DFT results

amorphous SiO₂ with 4.1 OH per 100 Å² of surface, reaction O-H* + HfCpCl3 → O-HfCl3* + CpH (HfCpCl3 = trichloro(cyclopentadienyl)hafnium), 10 Pa gas pressure, 1.45 nm² cell by transition-state theory on ωB97M-V//r2SCAN+rVV10 (remark: r2SCAN+rVV10 missed its lab check on sticking probabilities; one patch of a glass that a learned potential made; the adsorbed and transition states count from slightly different forms of the surface; the reference surface relaxed to a lower form; the slab has a lower form; with estimated vibrations) -> log10 of the rate constant of the reaction from the adsorbed state in s⁻¹ (250 °C) 0.0